compound  case  functional  nearest-neighbour distance from the molecule's Al to inhibitor H [Å]  precursor Al height above the top non-hydrogen atom of the undisturbed layer [Å]  Q_Bader(adsorbate) [e]
Cu (111), bare  isopropoxodimethylaluminium adsorbed on a full inhibitor layer of butanethiol (bound by BuSH → C4H9S* + ½ H2; 6.1 per nm²), A = 1.48 nm² per cell  r2SCAN+rVV10  2.56  3.1  0.01